DFT results

1. MoO* dissociation to Mo* + O* on Si-precovered (14.8 nm⁻²) Si-terminated Mo3Si(110), 1.35 nm² cell: optB88-vdW//rev-vdW-DF2 (remark: this method puts whole depositions too far uphill; the surface itself rearranges; an adsorbed state may be short-lived; the layer has a lower arrangement that the search missed) reaction energy E_rxn, non-interacting separate adsorbates -0.85 eV